{"compound": "Sr2Au3Pb", "space_group": "R-3m, No. 166", "method": "r2SCAN", "average volume per atom [Å^3/atom]": 25}
{"compound": "Sr2Cd2SiGe", "space_group": "P4mm, No. 99", "method": "optPBE-vdW", "average volume per atom [Å^3/atom]": 27}
{"compound": "Y2Fe4Si3Ge", "space_group": "Amm2", "system": "-2.4% biaxial strain in the (001) plane", "method": "PET-OMat-S (machine-learned potential)", "average volume per atom [Å^3/atom]": 15}
{"compound": "Sn5C3Si2", "space_group": "Cm, No. 8", "method": "LDA", "average volume per atom [Å^3/atom]": 19}